Calculated properties

Within HSE06, La_Hf in ordered Hf0.5Zr0.5O2 [Cmmm, #65] (remark: a lower state may be missing; a charge may not be stable; not checked against measurements) is found to have a 300 K emission peak width (FWHM) for capture of a CBM electron by the 0 charge state of 0.72 eV.